{"compound": "Al2Sn3N4", "space_group": "P-3m1", "method": "r2SCAN+rVV10", "heat of formation [eV per atom]": -0.54}
{"compound": "Mn4AlSnGe", "space_group": "I4/mmm", "method": "DFT (r2SCAN)", "heat of formation [eV per atom]": -0.12}
{"compound": "Co3In2P4", "space_group": "Pm", "method": "r2SCAN+rVV10", "heat of formation [eV per atom]": -0.37}
{"compound": "PtSi3", "space_group": "I4mm", "method": "DFT (r2SCAN)", "heat of formation [eV per atom]": -0.02}
{"compound": "As2O3", "space_group": "Pna21", "method": "HSE06+D3", "heat of formation [eV per atom]": -1.18, "expt.": "As2O3 (phase not stated): formation enthalpy -157 kcal/mol (298 K)"}
{"compound": "Mn3RuN", "space_group": "P-4m2", "method": "DFT (PBEsol)", "heat of formation [eV per atom]": -0.17}
{"compound": "BaCe2O2N2", "space_group": "R-3m", "method": "DFT (r2SCAN)", "heat of formation [eV per atom]": -2.31}
{"compound": "SrAcFe3O7", "space_group": "P21", "method": "DFT (r2SCAN)", "heat of formation [eV per atom]": -2.40}
{"compound": "Mo2O5", "space_group": "P4/n", "method": "r2SCAN+U", "heat of formation [eV per atom]": -1.84}
{"compound": "Sc2Au3P4", "space_group": "P21/c", "method": "r2SCAN+rVV10", "heat of formation [eV per atom]": -0.73}
{"compound": "ScSbSe2", "space_group": "Pnma", "system": "nonmagnetic calculation", "method": "r2SCAN+rVV10", "heat of formation [eV per atom]": -1.23}
{"compound": "CoF2", "space_group": "P-31m", "method": "hybrid DFT (HSE06)", "heat of formation [eV per atom]": -2.49, "expt.": "CoF2 (P42/mnm): formation enthalpy -157 kcal/mol (298 K)"}
{"compound": "VCuSi2", "space_group": "C2", "method": "DFT (r2SCAN)", "heat of formation [eV per atom]": -0.19}
{"compound": "CrRuSbO6", "space_group": "P42nm", "method": "r2SCAN+U", "heat of formation [eV per atom]": -1.75}
{"compound": "AsTeO4Br", "space_group": "P21/m", "method": "r2SCAN+rVV10", "heat of formation [eV per atom]": -0.98}
{"compound": "BaZn4O5", "space_group": "Pmn21", "method": "DFT (r2SCAN)", "heat of formation [eV per atom]": -1.86}
{"compound": "MoOBr2", "space_group": "C2/m", "method": "r2SCAN+U+rVV10", "heat of formation [eV per atom]": -1.18}
{"compound": "HfZrSn2O6", "space_group": "P21/m", "method": "r2SCAN+rVV10", "heat of formation [eV per atom]": -2.65}
{"compound": "W4Ge3", "space_group": "P21/m", "method": "DFT (r2SCAN)", "heat of formation [eV per atom]": 0.12}
{"compound": "Cs4NaPbNS3", "space_group": "P-1", "method": "DFT (r2SCAN)", "heat of formation [eV per atom]": -0.97}
{"compound": "SrYPd2Bi3", "space_group": "P4/nmm", "method": "DFT (r2SCAN)", "heat of formation [eV per atom]": -0.70}
{"compound": "Ti2MnCu", "space_group": "Fm-3m", "method": "DFT (r2SCAN)", "heat of formation [eV per atom]": -0.07}
{"compound": "ScMoN2", "space_group": "R-3", "method": "DFT (r2SCAN)", "heat of formation [eV per atom]": -1.31}
{"compound": "LuSc3Mo2N6", "space_group": "C222", "method": "DFT (r2SCAN)", "heat of formation [eV per atom]": -1.59}